DFT results

sapphire (Al2O3), magnesium–hydrogen complex (Mg_Al–H_i), charge +2, C1 symmetry, atom: the defect's H, with 1 O as neighbours by r²SCAN => largest principal self-force constant with all other atoms frozen 34.2 eV/Å², on-site force constant along the intermediate principal axis (all other atoms fixed) 5.67 eV/Å², on-site force constant along the softest direction (all other atoms fixed) 3.84 eV/Å², decrease in harmonic zero-point energy on replacing hydrogen with deuterium 94 meV
the reaction SiFCH3* → SiCH3* + F* on Si-terminated Mo3Si(110) by optB88-vdW//rev-vdW-DF2 (remark: not checked against measurements) => surface reaction energy ΔE, each adsorbate in its own cell -0.01 eV
Hf(NMe2)4 adsorbed on amorphous Si3N4 with 4.3 NH2 and 4.3 NH per nm², molecularly adsorbed at 0.86 per nm² by r2SCAN+rVV10 (remark: not checked against measurements; one small patch, and a learned potential made the glass; the surface is metastable, as it has a lower form; a bond of the surface opens) => Ead (negative values indicate attraction to the surface) -1.71 eV
monoclinic HfO2 (P21/c, No. 14), carbon incorporated on the oxygen sublattice, O site, CN = 3 (Hf), d_avg = 2.08 Å, M = 1 μB (q = +5), 0 μB (q = +4) by DD-r2SCAN (remark: it has rearranged away from the named sites; one charge is never the lowest (negative U); one vibration describes it poorly; from an extrapolated curve; such values missed their lab check) => dimensionless Huang–Rhys coupling constant S for the defect relaxing in charge state +5 from its charge +4 geometry 65
gas-phase dissociation SnF4(PH3)⁺ (in loosely held pieces) → SnF4⁺ + PH3 by ωB97M-V//ωB97X-D3(BJ) (remark: not checked against measurements) => reaction energy for dissociation at 0 K 4.59 eV
(001) face of silicon (2×1 structure, rest of the surface covered with H), band of the Ge-H stretch of GeH bonded to three Si (one mode per cell) at the reacting site after the step Cl* + H* → HCl(g) (with one atom from each of two neighbouring top atoms that aren't dimerised (SiH-Cl and GeH-H); each site atom also has an outer H), simulation cell of 2.4 nm² by PBEsol (remark: the product may have lower forms) => mean bond length ⟨r⟩ of the stretching bonds 1.546 Å
saturated AlN(10-10) with one Al–NH2 bond per topmost Al and one N–H bond per topmost N, band of the bend of NH bonded to three Al (the higher in wavenumber of 2 such; one mode per cell) at the reacting site after the step N-H* + MoO2Cl2 → N-MoO2Cl* + HCl, simulation cell of 0.9 nm² by PBEsol (remark: the product may have lower forms) => harmonic normal-mode frequency 1025 cm⁻¹
a-Si2N2O, reaction Si-O + HBr → Si-Br + H-O of one molecule with one Si-O bond, at one 1.63 Å bond picked for a low transition state and for a low product, with the attacked Si bonded to 3 O and 1 N, and the leaving O to 2 Si at an angle of 120° to the bond, with the molecule beside it, before it reacts by r2SCAN+rVV10 (remark: a learned potential made the glass) => Bader charge on the attacked Si atom 3.19 e, Bader charge on the leaving O atom -1.64 e, partial charge (Bader) on the molecule's Br -0.14 e, net Bader charge on the transferring H 0.19 e
amorphous In-Ga-Zn oxide (In:Ga:Zn = 1:2:1), O atom (bonded to 3 Ga at 1.89 to 1.98 Å), defect-free, quenched sample 3 by HSE06 on r2SCAN geometries (remark: such values missed their lab check; a learned potential made the glass) => NQCC C_Q for ¹⁷O 4.62 MHz
gas-phase dissociative ionization e⁻ + YCl2(NEtMe) → YCl2⁺ + NEtMe + 2 e⁻ by PBE0-D3(BJ)//ωB97X-D3(BJ) (remark: not checked against measurements) => thermochemical threshold Eth(0 K) 10.23 eV
gallium substituting for hafnium near the interface of amorphous HfO2 on amorphous InGaZn4O7, 6.1 Å from interface 1 in a-HfO2, coordinated by 7 O by TASK (remark: one site in one model; a metastable level in HSE06; includes a wider rearrangement of the stack; the same calculation in HSE06 missed its lab check) => +1/0 trap level above the valence band edge of amorphous InGaZn4O7 0.75 eV
Ni2Ge (P63/mmc), r2SCAN structure by r²SCAN (remark: the lattice has imaginary phonons at 295 K in one or more functionals) => Fermi velocity averaged over the Fermi surface 4.99 ×10⁵ m/s